DFT results

The (001) surface of Hf7ZrO16 [P1] (ending in 2 O over 2 O and HfZr, from the bulk band edges) was studied in DFT (r2SCAN), where its ionization potential equals 7.99 eV. Within DFT (r2SCAN), the (0001) Ru3LaB2 surface [P6/mmm] (top layer 3 Ru, then LaB2) is found to have a work function of 4.28 eV.